DFT results

[r2SCAN+rVV10] Ag2GeTeO6 in R3, No. 146: net moment = 0.00 μB/atom